Calculated properties

Crystal	Symmetry	Case	Functional	Result
triclinic Mg3Fe9Cr4O24	P1, No. 1	transition: Néel	r²SCAN linear response	paramagnetic Curie temperature θp from linear-response theory -1216 K
tetragonal NiW2O6	P4_2/mnm, No. 136	-	HSE06 hybrid DFT	calculated bandgap 1.6 eV